- clean Ru(0001) vs. hydroxylated m-ZrO2(-111) with 4.5 bridging OH/nm², initial uptake of RuO4 with no inhibitor, precursor at 10 Pa: transition-state theory on rev-vdW-DF2//r²SCAN+rVV10 (no better than guessing on published processes) (remark: this method missed its lab check on sticking probabilities; first steps on ideal surfaces, not a film's selectivity; the limits are for a further step that takes 1 s or no time; this approach missed its lab check on selectivity; uptake on Ru(0001) may be too high) lower limit of log10 r_uptake(Ru(0001)) − log10 r_uptake(ZrO2) at 150 °C 2.5, lower limit of log10 r_uptake(Ru(0001)) − log10 r_uptake(ZrO2) at 250 °C 2.8, lower limit of log10 r_uptake(Ru(0001)) − log10 r_uptake(ZrO2) at 350 °C 3.0, upper estimate of log10 of the uptake rate on Ru(0001) relative to ZrO2 at 150 °C 7.3, upper estimate of log10 of the uptake rate on Ru(0001) relative to ZrO2 at 250 °C 9.2, upper estimate of log10 of the uptake rate on Ru(0001) relative to ZrO2 at 350 °C 10.4